Compound, Space group, System, Theory, Volume [Å³ per atom]
TaW, Cmmm, +2.4% biaxial strain in the (001) plane, rev-vdW-DF2, 17.2